Calculated properties

crystal & space group & system & functional & remark & result \\
\hline
monoclinic CrHf$_{2}$N$_{4}$Nb & C2/m, no. 12 & - & DFT (r2SCAN) & - & density of states within about 0.2 eV of the Fermi level 0.390 states/eV per atom; spin polarisation near the Fermi level 20.87 %; largest spin moment on one atom 2.455 μB \\
orthorhombic AlMgRu & Amm2, no. 38 & lattice fixed to that of MgRuGa & vdW-DF-cx & - & density of states within about 0.2 eV of the Fermi level 0.373 states/eV per atom \\
trigonal CoPt$_{2}$Si$_{3}$Ti$_{3}$ & P3m1, no. 156 & - & hybrid DFT (HSE06) & - & density of states within about 0.2 eV of the Fermi level 0.326 states/eV per atom \\
tetragonal Pd$_{3}$Pt$_{2}$ & I4/mmm, no. 139 & - & OFR2 & - & density of states within about 0.2 eV of the Fermi level 1.942 states/eV per atom \\
tetragonal Cr$_{4}$Ru & I4/m, no. 87 & (100) plane strained biaxially by -3%, remaining dimensions unchanged & DFT (r2SCAN) & - & density of states within about 0.2 eV of the Fermi level 1.008 states/eV per atom; energy relative to the unstrained cell 47.35 meV/atom; mean in-plane stress, positive in tension -23.19 GPa \\
trigonal Co$_{2}$Ga$_{2}$Se$_{5}$ & P$\bar{3}$m1, no. 164 & - & hybrid DFT (HSE06) & doubtful & density of states within about 0.2 eV of the Fermi level 0.155 states/eV per atom \\
monoclinic GaInTi$_{4}$ & C2/m, no. 12 & - & DFT (LDA) & doubtful: the average over energy may be far from the value at the Fermi level itself, and can even change the other way & density of states within about 0.2 eV of the Fermi level 0.929 states/eV per atom \\
tetragonal OsPt$_{3}$Si$_{4}$Y$_{2}$ & P$\bar{4}$m2, no. 115 & - & HISS+SOC & - & density of states within about 0.2 eV of the Fermi level 0.226 states/eV per atom \\
orthorhombic Fe$_{7}$Ni & Pmmm, no. 47 & (001)-plane biaxial strain: -1.5% & hybrid DFT (HSE06) & - & density of states within about 0.2 eV of the Fermi level 0.373 states/eV per atom; spin polarisation near the Fermi level -39.84 %; largest spin moment on one atom 3.237 μB; energy relative to the unstrained cell 1.654 meV/atom; mean in-plane stress, positive in tension -1.213 GPa \\
monoclinic Ga$_{3}$Ni$_{2}$Y$_{2}$ & C2/m, no. 12 & shear strain of +3% between the [010] and [001] directions & DFT (PBEsol) & - & density of states within about 0.2 eV of the Fermi level 0.707 states/eV per atom; energy relative to the unstrained cell 3.594 meV/atom; shear stress 2.279 GPa \\
tetragonal SSeSn$_{2}$ & P$\bar{4}$m2, no. 115 & - & DFT (PBEsol) & - & density of states within about 0.2 eV of the Fermi level 0.541 states/eV per atom; mean Fermi velocity 5.331 10⁵ m/s \\
Ba2BiVN4 & P4mm & - & DFT (PBEsol) & - & density of states within about 0.2 eV of the Fermi level 0.160 states/eV per atom \\